Computed values

| crystal | case | method | remark | substitution energy of As for Al (As referenced to gas-phase AsH3 minus 3/2 H2, Al to solid Al) [eV] | E_segr from a like site at 5.5 Å depth to this site (negative if exothermic) [eV] |
|---|---|---|---|---|---|
| As_Al point defect in the uppermost plane of the Al-terminated (110) facet of γ-TiAl | indices of the four-atom cell | rev-vdW-DF2 | this method missed its lab check on pure metals | -1.94 | -0.81 |